tetragonal hafnium(IV) oxide by LDA (remark: doubtful: it includes the strain energy of another functional's geometry) → formation energy -4.0 eV/atom; vs experiment: HfO2 (phase not stated): formation enthalpy -1147.7 kJ/mol, or -3.965 eV/atom
LiHg (R-3m) by PBE → density of states within about 0.2 eV of the Fermi level 0.318 states/eV per atom